Crystal & Symmetry & Functional & Enthalpy of formation [eV/atom] \\
\hline
F6 In1 Na1 Pd1 & P-31c & DFT-r2SCAN & -2.37 \\
Ta6 V1 W1 & I4/mmm & DFT-r2SCAN & -0.03 \\
Fe1 Ir4 V5 & P4/mmm & DFT-r2SCAN & -0.43 \\
Cl3 Hg3 P1 & P-3m1 & r2SCAN+rVV10 & -0.62 \\
Mo2 Pt2 Rh5 & C2/m & DFT-r2SCAN & -0.20 \\
Na2CePaTe4 & P2/m & r2SCAN+rVV10 & -1.30 \\
Cr1 Cu1 S4 Ti1 & P2 & DFT-r2SCAN & -1.06 \\
Au1 Nb2 Se4 & P3m1 & r2SCAN+rVV10 & -0.75 \\
Au8 Mn1 Zn2 & C2/m & DFT-r2SCAN & -0.18 \\
rock-salt LaO & Fm-3m & DFT-r2SCAN & -3.06 \\
P4 Ti1 & C2/c & DFT-r2SCAN & -0.48 \\
Na2ScTiS4 & P2/m & DFT-r2SCAN & -1.79 \\